Simulation summary

compound  case  theory  remark  E(pre-reaction complex) − E(surface) − E(gas-phase reactant) [eV]  net energy change from isolated reactants to isolated products [eV]  E(adsorbed products before desorption) − E(separated reactants) [eV]  volatile by-product desorption energy [eV]
(101) face of α-cristobalite (SiO$_2$) bearing 4.9 single silanols (≡Si–OH) per square nanometre  reaction O-ZnMe* + NH3 → O-Zn(NH2)* + CH4 (co-reactant's ligand exchange; following O-H* + ZnMe2 → O-ZnMe* + CH4; the grafted Zn is bonded to one O of the surface), cell area 1.63 nm²  HSE06-D3(BJ)//r²SCAN+rVV10 with a CCSD(T) cluster correction  not checked against measurements  -0.96  -0.29  -0.41  0.11